DFT results

Formula; Symmetry; System; Functional; Remark; Result
amorphous InGaZnO4 of low density (5.24 g/cm³); -; "In atom (neighbours O at 2.02, 2.11, 2.13, 2.15 and 2.18 Å; nearest metal In at 3.10 Å; 4.56 Å from the defect) at interstitial H (charge 0; as H on metal; nearest metals Zn at 1.7 Å, Zn at 2.3 Å, Zn at 2.9 Å, Ga at 3.1 Å and In at 3.4 Å)"; LAK on r²SCAN geometries; "a learned potential made the glass; the isotropic part lacks core polarization; this form is never the stable one in HSE06"; "¹¹⁵In Fermi contact hyperfine coupling 13.9 MHz; weakest principal hyperfine coupling to the indium-115 nucleus 8.8 MHz; middle eigenvalue of the In-115 hyperfine matrix (ordered by magnitude) 9.8 MHz; A_max(¹¹⁵In) (hyperfine principal value of largest magnitude) 23.3 MHz"
LuTe3; Cmcm; r2SCAN structure, axes a < c < b; LAK + Boltzmann transport with a constant mean free path; "the same calculation in r2SCAN missed its lab check; without dispersion, so weakly bound layers or chains may lie too far apart; so anisotropic that a polycrystal's value can lie far from the mean; numerically unsure, as it hardly conducts in one direction"; Hall carrier density at 295 K from the absolute value of the average Hall coefficient 1.82 ×10²² cm⁻³
SiMe3(OEt) adsorbed on diamond(100)-(2×1), with one H on each dimer atom; -; molecularly adsorbed at 0.99 per nm²; rev-vdW-DF2//r²SCAN+rVV10; not checked against measurements; energy of adsorption, negative when adsorption is favorable -0.43 eV
the gas-phase dissociation ReO3(OMe) → ReO2(OMe) + O; -; -; r²SCAN-D4//ωB97X-D3(BJ); not checked against measurements; bond dissociation energy at 0 K 6.34 eV
Co native oxide surface model: wurtzite CoO(0001), 5.7 OH/nm², all bridging; -; "reaction C5H7O2* + H2 → Hacac + H* at a full inhibitor layer of acetylacetone (enol) (bound by Hacac + OH* → C5H7O2* + H2O; 2.8 per nm²), 1.40 nm² supercell"; rev-vdW-DF2//r²SCAN+rVV10; "r2SCAN+rVV10 missed its lab check on layers' densities and losses; this method nearly closes the oxide's gap"; "ΔEr for forming the adsorbed products from the non-interacting reactants 0.84 eV; ΔE_rxn (separated reactants → separated products) 1.40 eV; overall reaction energy, separated reactants to separated products (annealed surface) 1.10 eV; desorption energy of the gaseous by-product 0.56 eV"
electron-impact fragmentation of Fe(CO)₃(PH₃) gas into the anion Fe(CO)₃⁻ and the cation PH₃⁺; -; -; B2GP-PLYP-D3(BJ)//ωB97X-D3(BJ); "not checked against measurements; a ground state's spin is unsure; spin-contaminated"; thermochemical threshold at 0 K 9.29 eV
polar orthorhombic (Pca21) ZrO2 with Y on 12.5% of the cation sites and W on 6.25% of the cation sites; -; stress-free, one quasi-random Zr26Y4W2O64 cell; r²SCAN+rVV10; not checked against measurements; "unit-cell dimension a 5.302 Å; b-axis lattice constant 5.089 Å; cell parameter c 5.109 Å"
surface reaction Al(N(CH₃)₂)3(ads) + RuCl₄(ads) → Al(N(CH₃)₂)3Cl(ads) + RuCl₃(ads) on Al-terminated RuAl(100); -; -; optB88-vdW//rev-vdW-DF2; "the same calculation in rev-vdW-DF2 missed its lab check; the barrier may be too low, as DFT didn't follow the whole path; a lower minimum lies just before the saddle; only an estimate, as no saddle converged"; activation barrier from reactants adsorbed at infinite separation 0.27 eV
rutile TiO2 with 1 Ge for Ti in 8 formula units; -; (101) film clamped to the lattice of IrO2, space group P-1; r²SCAN+rVV10; not checked against measurements; "relative contribution of O orbitals to the VB edge 0.98; Ti weight at the conduction band minimum (CBM) 0.91; O weight at the conduction band minimum (CBM) 0.06"
monoclinic HfO2; P21/c; interstitial Ru, charge +1, spin 1/2, about Ci symmetry, nucleus: O with 4 Hf at 2.15 to 2.28 Å, 2.67 Å from the atom with the most spin, mean of 2 alike; PBEsol on HSE06 geometries; -; "¹⁷O A_iso -43.9 MHz; oxygen-17 anisotropic hyperfine constant b, defined by A∥ = a + 2b -9.48 MHz; Voronoi spin population of the atom 0.072 electrons"
Ga dangling bond back-bonded to three N atoms near the interface of Si₃N₄ on the polar faces of GaN; -; 0.6 Å into the GaN from interface 1, the Ga face, (0001), of GaN against Si3N4, total charge 0, reaction: among the atoms of Ga-H + HF, a step that breaks Ga-H, Ga-F, Si-F and N-H and forms Ga-F and H-H; RPBE; "one path at one site in one model; a more direct path may be much lower; not checked against measurements"; "forward activation energy 1.45 eV; Ea,rev 1.10 eV"
antipolar Pbca phase of ZrO₂ with Al substituted on 12.5% of the cation sites and 3.12% of the O sites vacant for charge compensation; -; fully relaxed, single Zr₂₈Al₄O₆₂ SQS; DFT-LDA; "not checked against measurements; the polar phase is strongly distorted"; ΔE vs. Pca2_1 29.3 meV per formula unit
W(110) (clean surface); -; full inhibitor layer of iodoethane (bound by EtI → C2H4* + I* + ½ H2), 1.48 nm² supercell, coverage of 2.7 molecules/nm²; r²SCAN+rVV10; "this method missed its lab check on layers' densities and losses; the first product reacted further"; "mean energy of reaction per molecule -3.14 eV; reaction energy for returning the most weakly bound molecule to the layer -2.71 eV"
the reaction Rh(cod)(Cp)* → Rh(cyclo[CCHCHCHCH])(cod)* + H* on Rh(111) precovered with 5.7 NH per nm²; -; 1.57 nm² cell, cod: 1,5-cyclooctadiene; RPBE//rev-vdW-DF2; the reactant is unbound in this method, so this means little; energy barrier for the surface reaction from the adsorbed initial state 1.50 eV
zinc-blende AlAs; -; Na(Al) center; r²SCAN with HSE06 band edges + a polaron self-interaction correction; such peaks were too low in GaN; photoluminescence peak energy for radiative recombination of a conduction-band electron with the defect in charge state -1 0.50 eV
hydroxylated m-ZrO₂(1̄11) slab carrying 4.5 bridging OH per nm²; -; "HfCl4 adsorbed on a full inhibitor layer of ethanol (bound by EtOH + OH* → C2H5O* + H2O; 4.5 per nm²), less one molecule per cell,, cell footprint 1.33 nm², gas pressure set to 10 Pa"; transition-state theory on r²SCAN+rVV10; "not checked against measurements; with estimated vibrations"; log10 of the fractional coverage of physisorbed or chemisorbed intact molecules in equilibrium with the gas at 250 °C, not counting reactions 0.0
MgO; Fm-3m; Li on Mg's site, charge -1, no free-carrier scattering, 1e20 defects/cm³; r²SCAN + T-matrix and Boltzmann transport; "this method missed its lab check on dopants that give free carriers; the defect's scattering is probably a little low"; κL (300 K, defect IFC perturbation only) 47.0 W/(m K)
amorphous In-Ga oxide (In:Ga = 1:5); -; "Ga atom (bonded to 4 O; 2.25 Å from the defect) at interstitial H (charge -1; as H on metal; nearest metals Ga at 1.7 Å, Ga at 1.8 Å, Ga at 2.3 Å, Ga at 2.8 Å and In at 3.3 Å)"; HSE06 on r²SCAN geometries; "such values missed their lab check; a learned potential made the glass; usually not the lowest form at this charge; the sign means little, as η is near 1"; ⁷¹Ga QCC (C_Q) 16.2 MHz
the reaction Ir(CH2CHCH2)3* + H* → Ir(CH2CHCH2)2* + CH3CHCH2* on Ir(211); -; -; harmonic transition-state theory on rev-vdW-DF2; "this method missed its lab check on barriers; a much lower path may exist; only an estimate, as no saddle converged"; "lg(kf/s⁻¹) at 200 °C, site-normalised, unit coverages -5.3; lg(kf/s⁻¹) at 300 °C, site-normalised, unit coverages -2.0; lg(kf/s⁻¹) at 400 °C, site-normalised, unit coverages 0.4; log₁₀(k_−1/s⁻¹), reverse step, per site with θ = 1 for each reacting adsorbate, T = 300 °C -8.2"
amorphous indium gallium zinc oxide with an atomic ratio of In:Ga:Zn = 3:1:1; -; "O atom (bonded to 4 In; 3.05 Å from the defect) at an O vacancy holding one H (charge +1; as H on metal; the missing O was bonded to 3 In; nearest metals In at 2.0 Å, In at 2.1 Å, In at 2.2 Å, In at 3.2 Å and Ga at 3.6 Å)"; r2SCAN meta-GGA; "such values missed their lab check; a learned potential made the glass"; "¹⁷O quadrupole coupling constant (C_Q) 1.56 MHz; ηQ 0.53"
beta-Si₃N₄; -; Os(Si) center, μ_tot(q = -1) = 1 μB, μ_tot(q = -2) = 0 μB, q = -2 in a metastable atomic configuration; DD-r²SCAN; "one charge is never the lowest (negative U); a lower electronic state was found"; "ε(-1/-2) − Ev 5.27 eV; Ec − ε(-1/-2) 1.68 eV"
reaction Ti(N(CH3)2)2* + H* → Ti(N(CH3)2)* + HN(CH3)2* on Al-terminated γ-TiAl(110); -; -; RPBE//rev-vdW-DF2; "this method puts whole depositions too far uphill; may include the slab's own magnetism"; reaction energy with each species adsorbed separately 0.79 eV
gas-phase dissociation Cu(NMe2) → Cu + NMe2; -; -; B2GP-PLYP-D3(BJ)//ωB97X-D3(BJ); not checked against measurements; bond dissociation energy at 0 K 1.93 eV
gaseous Fe(acac)⁻; -; quintet, anion of: (acetylacetonato)iron; r²SCAN-D4//ωB97X-D3(BJ); -; electronic energy difference E(septet) − E(quintet) 0.24 eV